Simulation summary

At the DFT-r2SCAN level, Mg$_{2}$CuZnO$_{4}$ [P4/mmm, #123] (at the lattice parameters of Mg$_{2}$CdZnO$_{4}$) shows a mean distance to the nearest neighbour of 2.201 Å and a mean distance from the Cu site to its 6 nearest neighbours of 2.202 Å. According to r2SCAN+rVV10, W$_{2}$MoReS$_{8}$ [Pmm2, #25] (at the lattice parameters of W$_{2}$MoReSe$_{8}$) has a mean distance to the nearest neighbour of 2.419 Å and a mean distance from the S site to its 3 nearest neighbours of 2.429 Å. According to DFT-r2SCAN, Ca$_{2}$TiSnO$_{6}$ [P4/mmm, #123] (at the lattice parameters of Pb$_{2}$TiSnO$_{6}$) has a mean distance to the nearest neighbour of 2.134 Å and a mean distance from the Ca site to its 12 nearest neighbours of 2.839 Å. According to DFT-PBE, ZrPtSb2Cl2 [P2/m] (on the lattice of ZrPtAs2Cl2) has a mean distance to the nearest neighbour of 2.549 Å and a mean distance from the Sb site to its 4 nearest neighbours of 2.674 Å. At the DFT-r2SCAN level, vacancy-ordered double perovskite Cs2TeCl6 [Fm-3m] (+2% biaxial strain in the (001) plane, other dimensions held) shows a mean distance to the nearest neighbour of 2.831 Å, a shortest distance from Cs to its first shell of neighbours of 3.779 Å and a longest distance from Cs to its first shell of neighbours of 3.814 Å. According to DFT-PBEsol, FeCoNi$_{2}$ [R$\bar{3}$m, #166] (-1.5% (0001) biaxial strain, out-of-plane dimension fixed) has a mean distance to the nearest neighbour of 2.421 Å, a shortest distance from Ni to its first shell of neighbours of 2.421 Å and a longest distance from Ni to its first shell of neighbours of 2.470 Å. At the DFT-PBEsol level, Li$_{2}$TaNbO$_{6}$ [R3, #146] ([11$\bar{2}$0]–[0001] shear strain: +2.25%) shows a mean distance to the nearest neighbour of 1.925 Å, a shortest distance from Nb to its first shell of neighbours of 1.886 Å and a longest distance from Nb to its first shell of neighbours of 2.119 Å. At the DFT-PBE level, Sr$_{2}$HfSnO$_{6}$ [P4/m, #83] (at the lattice parameters of Sr$_{2}$HfPbO$_{6}$) shows a mean distance to the nearest neighbour of 2.230 Å and a mean distance from the Sn site to its 6 nearest neighbours of 2.114 Å. At the DFT-PBEsol level, CrTiCN [Cm] (+3.6% biaxial strain in the (001) plane, other dimensions held) shows a mean distance to the nearest neighbour of 2.105 Å, a shortest distance from Cr to its first shell of neighbours of 2.077 Å and a longest distance from Cr to its first shell of neighbours of 2.156 Å. According to DFT-PBE, ScPd$_{2}$In [Fm$\bar{3}$m, #225] (at the lattice parameters of ScAg$_{2}$In) has a mean distance to the nearest neighbour of 2.945 Å and a mean distance from the Pd site to its 8 nearest neighbours of 2.945 Å. At the DFT-PBE level, Li$_{4}$PdCdAl$_{2}$ [R3m, #160] (at the lattice parameters of Li$_{4}$PdCdIn$_{2}$) shows a mean distance to the nearest neighbour of 2.720 Å and a mean distance from the Al site to its 14 nearest neighbours of 3.051 Å. At the DFT-PBEsol level, an isolated sheet of HfZrS$_{2}$Se$_{2}$ (strained -1% along both in-plane axes) shows a mean distance to the nearest neighbour of 2.564 Å, a height between the outermost atoms of 3.248 Å, a shortest distance from Zr to its first shell of neighbours of 2.528 Å and a longest distance from Zr to its first shell of neighbours of 2.677 Å. According to DFT-PBEsol, Cd$_{2}$CuO$_{3}$ [Immm, #71] (+1% (100) biaxial strain, out-of-plane dimension fixed) has a mean distance to the nearest neighbour of 2.052 Å, a shortest distance from Cu to its first shell of neighbours of 1.899 Å and a longest distance from Cu to its first shell of neighbours of 1.949 Å. According to DFT-PBEsol, an isolated sheet of WReS$_{4}$ has a mean distance to the nearest neighbour of 2.389 Å, a height between the outermost atoms of 3.437 Å, a lattice constant a of 3.139 Å, a lattice constant b of 5.625 Å and a mean distance from the Re site to its 8 nearest neighbours of 2.488 Å. According to DFT-PBEsol, Ga$_{4}$PbSi [R3m, #160] (ε = +2% along [0001], all other strain components zero) has a mean distance to the nearest neighbour of 2.694 Å, a shortest distance from Si to its first shell of neighbours of 2.571 Å and a longest distance from Si to its first shell of neighbours of 2.694 Å. At the DFT-PBE level, a sheet of PbO (-2% biaxial strain in its plane) shows a mean distance to the nearest neighbour of 2.333 Å, a height between the outermost atoms of 2.457 Å, a shortest distance from O to its first shell of neighbours of 2.333 Å and a longest distance from O to its first shell of neighbours of 2.333 Å. At the DFT-PBEsol level, an isolated sheet of BiSbTe$_{3}$ shows a mean distance to the nearest neighbour of 3.033 Å, a height between the outermost atoms of 7.422 Å, a lattice constant a of 4.282 Å and a mean distance from the Te site to its first shell of neighbours of 3.093 Å. According to DFT-r2SCAN, RbBr [Pm-3m] (on the lattice of CsBr) has a mean distance to the nearest neighbour of 3.746 Å and a mean distance from the Rb site to its 8 nearest neighbours of 3.746 Å. According to r2SCAN+D3(BJ), MoSTe [R3m, #160] (ε = +2% along [1$\bar{1}$00], all other strain components zero) has a mean distance to the nearest neighbour of 2.522 Å, a shortest distance from Te to its first shell of neighbours of 2.709 Å and a longest distance from Te to its first shell of neighbours of 2.721 Å. According to DFT-PBE, an isolated sheet of TiSTe (strained -2% along both in-plane axes) has a mean distance to the nearest neighbour of 2.529 Å, a height between the outermost atoms of 3.185 Å, a shortest distance from Ti to its first shell of neighbours of 2.393 Å and a longest distance from Ti to its first shell of neighbours of 2.393 Å. According to DFT-PBEsol, BePbAs$_{2}$ [R3m, #160] (at the lattice parameters of BeSnAs$_{2}$) has a mean distance to the nearest neighbour of 2.353 Å and a mean distance from the Pb site to its 4 nearest neighbours of 2.652 Å. At the DFT-PBEsol level, GeSi$_{3}$ [R3m, #160] (ε = +2.4% along [0001], all other strain components zero) shows a mean distance to the nearest neighbour of 2.385 Å, a shortest distance from Si to its first shell of neighbours of 2.378 Å and a longest distance from Si to its first shell of neighbours of 2.443 Å. According to DFT-PBEsol, an isolated sheet of TiTaS$_{2}$Te$_{2}$ (strained +2% along both in-plane axes) has a mean distance to the nearest neighbour of 2.550 Å, a height between the outermost atoms of 3.732 Å, a shortest distance from Ta to its first shell of neighbours of 2.463 Å and a longest distance from Ta to its first shell of neighbours of 2.463 Å. According to DFT-PBE, B2 CoGa (+3% (110) biaxial strain, out-of-plane dimension fixed) has a mean distance to the nearest neighbour of 2.521 Å, a shortest distance from Ga to its first shell of neighbours of 2.521 Å and a longest distance from Ga to its first shell of neighbours of 2.570 Å.